DFT results

## RuPt2Ni2Al5 in P4mm, (110) surface, 8.5 Å film
r²SCAN results
D(E) averaged from about 0.2 eV below to about 0.2 eV above EF: 0.428 states/eV per atom

## TaWMo2P4 in P3m1, (11-20) surface, 8.1 Å film
HSE06 results
D(E) averaged from about 0.2 eV below to about 0.2 eV above EF: 0.456 states/eV per atom

## YScAgZn(1 1 0) in F-43m, #216, d_slab = 9.8 Å
PBEsol results
D(E) averaged from about 0.2 eV below to about 0.2 eV above EF: 0.877 states/eV per atom

## TaNb2W8(0 0 1) in C2/m, #12, d_slab = 13.7 Å
HSEsol results
D(E) averaged from about 0.2 eV below to about 0.2 eV above EF: 0.520 states/eV per atom